With r2SCAN, we obtain for Ir₃NbMg₂ in Cmmm a modulus of elasticity in shear of 90.6 GPa, a Young's modulus of 234 GPa, a Poisson ratio (ν) of 0.29, a ρ_calc of 13 g/cm³, a B of 187 GPa and a universal anisotropic index of 0.59.
Calculations on WNbTa₁₄ in Cmmm with r2SCAN yield a reflectance at a wavelength of 450 nm of 44 %, a reflectance at a wavelength of 550 nm of 39 %, a reflectance at a wavelength of 633 nm of 49 % and a reflectance at a wavelength of 650 nm of 54 %.